Co at the symmetric Σ9 (114)[1-10] tilt GB in Cu (fcc), solute concentration per unit boundary area: 0.92 nm⁻²
functional: DFT-r2SCAN
remark: this method missed its lab check; a lower structure may exist; the solute's site lies off the boundary plane
strongest-binding-site segregation energy, relative to the most stable site in bulk Cu (negative if bound): -0.01 eV